Calculated properties

(0001) face of β-Si<sub>3</sub>N<sub>4</sub> bearing 6.0 NH<sub>2</sub> and 6.0 NH per 100 Å², reaction N-H* + N-Ti(OiPr)3* → (N)2Ti(OiPr)2* + iPrOH (later ligand exchange; following N-H* + Ti(OiPr)4 → N-Ti(OiPr)3* + iPrOH; the grafted Ti is bonded to one NH of the surface), 1.50 nm² cell
functional: r2SCAN+rVV10
calculated gap of the thin slab with its surface states (before the step): 2.67 eV
calculated gap of the thin slab with its surface states (at the transition state): 2.68 eV

Ge(110), with one H on each top Ge atom, etch step (*Ge)(*GeH)2GeH + Br(g) → (*Ge)(*GeH)2Ge• + HBr(g) (Br• taking H), 1.36 nm² cell
functional: HSE06-D3(BJ)//r2SCAN+rVV10
remark: its k-points omit Γ, so the gap may be too wide
calculated gap of the thin slab with its surface states (before the step): 2.47 eV
highest occupied level of the slab (before the step, relative to vacuum): -5.15 eV
lowest unoccupied level of the slab (before the step, relative to vacuum): -2.68 eV